DFT results

Ga1 Ir1 S1 [Pmn21, orthorhombic]; GGA-PBEsol (remark: doubtful); mean electronic relative permittivity: 20.16; mean lattice thermal conductivity at 300 K: 19.71 W/(m K); mean lattice thermal conductivity at 300 K with a single isotope of each element: 20.51 W/(m K); long-wavelength refractive index (mean over directions): 4.490
HfZrCSi [Pmn21]; PET-MAD-S 1.6 (machine-learned potential); formation energy: -0.6 eV/atom
δ-WN [P-6m2]; r2SCAN meta-GGA; lattice constant a: 2.850 Å; lattice constant c: 2.894 Å; density: 16.13 g/cm³; mean distance to the nearest neighbour: 2.191 Å; shortest distance from N to its first shell of neighbours: 2.191 Å; longest distance from N to its first shell of neighbours: 2.191 Å [measured: a = 2.893, c = 2.826 Å (delta, hexagonal), density = 15940 kg/m³ (hexagonal)]
Co1 In2 Sc3 [P4/mmm, tetragonal]; r2SCAN meta-GGA; formation energy: -0.5 eV/atom
CdI2-type HfS2, +2.4% shear deformation between [1-100] and [11-20]; HSE06+D3(BJ); computed smallest direct gap: 2.746 eV
In1 O1 Ti2 [P63/mmc, hexagonal]; GGA-PBEsol; bulk modulus: 143 GPa
As1 In3 N1 Sb1 [P3m1, trigonal], -0.5% [1-100] uniaxial strain; GGA-PBEsol; density of states within about 0.2 eV of the Fermi level: 0.191 states/eV per atom; resistivity times mean free path, ρλ (mean over directions): 62.05 10⁻¹⁶ Ω m²; energy relative to the unstrained cell: 0.051 meV/atom; uniaxial stress, positive in tension: -0.168 GPa
C1 Ge3 Si6 [R3m, rhombohedral]; vdW-DF (remark: doubtful: it includes the strain energy of another functional's geometry); formation energy: 0.3 eV/atom